Simulation summary

We ran r2SCAN on an O atom (bonded to 1 In and 3 Ga; 3.17 Å from the defect) at an O vacancy (charge 0; the missing O was bonded to 3 In and 1 Ga; nearest metals Ga at 1.7 Å, In at 2.0 Å, In at 2.5 Å, In at 2.7 Å and In at 3.2 Å) in amorphous oxide of In and Ga in the atomic ratio 1:1 (remark: not checked against measurements; a learned potential made the glass; it may ionize in a larger cell; with the core hole its sign may differ) and found that its initial-state O 1s core-level binding energy shift relative to the O average in the defect-free film is 0.14 eV and its O 1s binding energy shift without final-state effects, relative to the same atom in the absence of the defect is -0.07 eV.

We ran HSE06 on a C atom occupying an Y lattice site in YAl₃N₄ [Cm] (ordered structure, atoms exchanged with the bulk elements) (remark: a hybrid suits this metal reservoir poorly; not checked against measurements) and found that its formation energy with the Fermi level at midgap is 3.70 eV, its equilibrium charge state for a mid-gap Fermi level is 1 e, its energy of formation for net charge +1 with the electron chemical potential at the VBM is 1.83 eV and its energy of formation for net charge -1 with the electron chemical potential at the VBM is 7.74 eV.

We ran r2SCAN+rVV10 on one K atom on free-standing monolayer h-BN with a 21.8° tilt boundary of pentagons and heptagons, with B-B bonds (where it lands from below) and found that its Bader effective charge of K, positive for electron loss is 0.86 e, its Hirshfeld spin population of K, N↑ − N↓ is 0.08 μ_B, its N↑ − N↓ is 1 μ_B and its d_min(K–B) is 2.77 Å.

When an O atom (bonded to 2 In and 2 Ga; 3.91 Å from the defect) at interstitial H (charge -1; as H on metal; nearest metals Ga at 1.6 Å, In at 2.9 Å, Zn at 2.9 Å, In at 3.1 Å and Zn at 3.1 Å) in low-density amorphous InGaZnO₄ (4.75 g/cm³) is calculated with HSE06 on r2SCAN geometries (remark: such values missed their lab check; a learned potential made the glass; the structure isn't a minimum in HSE06; usually not the lowest form at this charge; includes a lasting rearrangement of the glass), the ¹⁷O QCC (C_Q) is -3.56 MHz.

We ran optB88-vdW//r2SCAN+rVV10 on the reaction O-H* + CCTBA → O-Co2(CO)6(C6H10·H)* (CCTBA = dicobalt hexacarbonyl tert-butylacetylene) on amorphous SiO₂ with 4.1 OH/nm² (surface cell area 1.45 nm²) (remark: r2SCAN+rVV10 missed its lab check on barriers; one patch of a glass that a learned potential made; the reference surface relaxed to a lower form; the slab has a lower form) and found that its apparent barrier (transition state vs. separated reactants) is 0.04 eV.

When Fe in place of Ti paired with a vacancy of O at the head-to-tail 90° domain wall on (101) in tetragonal PbTiO3 (charge +1, defect at (0.5, 0.5, 0.5) and (0, 0.5, 0.5) of the non-polar parent's cell, one defect per 89 Å² of wall) is calculated with r2SCAN+rVV10 (remark: not checked against measurements; a lower bound), the domain-wall motion barrier without the defect, for the same wall area is 0.043 eV.

When substitutional Si on the Ga site at the As-core 90° Shockley partial in gallium(III) arsenide [F-43m] (Burgers vector 1/6⟨112⟩, line along ⟨110⟩, glide plane (111), core structure: glide set, with the double-period reconstruction, one defect per 16.0 Å of line) is calculated with r2SCAN, the nearest-neighbor distance of Si in bulk, q = +1 is 2.4 Å and the Lowdin charge of Si, bulk defect in charge state +1 is 0.38 e.

When ZnO (P63mc) with Hf on 2.08% of the Zn sites (8.8×10²⁰ cm⁻³) (periodic array of neutral dopants, at the undoped r2SCAN lattice, no spin-orbit coupling) is calculated with r2SCAN (remark: not checked against measurements), the Fermi level position with respect to the conduction band edge (E_F − E_c) is 1.451 eV.